Calculated properties

ordered ScHf2As0.5P0.5 [Amm2], 1 + 1 superlattice by DFT (r2SCAN) => ρ 9.442 g/cm³, mean NN distance 2.716 Å, cell parameter a 8.494 Å, b-axis length 3.536 Å, c lattice constant 10.65 Å, mean As–neighbor distance (9 nearest neighbors) 2.821 Å
LaFeO3 (lanthanum orthoferrite) [Pm-3m] by DFT (LDA) => calculated E_gap 0.00 eV
Ni2Pd2Si [Cmm2], 2 + 2 superlattice by DFT (r2SCAN) => ρ 8.882 g/cm³, mean NN distance 2.313 Å, cell parameter a 3.828 Å, b-axis length 9.640 Å, c lattice constant 7.261 Å, mean Pd–neighbor distance (2 nearest neighbors) 2.385 Å
Hf3 Nb3 Sn2 [R-3], 2 + 2 superlattice by HSEsol => density of electronic states g(E) within roughly 0.4 eV on either side of the Fermi level 0.703 states/eV per atom